Computed values

crystal & symmetry & system & theory & remark & transition level above valence band (+1/0) [eV] & transition level below conduction band (+1/0) [eV] \\
\hline
diamond cubic Si & Fd-3m & Ge on Si's site next to a vacancy of Si, net spin 1 μB at charge +1 and 0 μB at charge 0 & DD-r2SCAN & the spin is unsure & 0.25 & 0.90 \\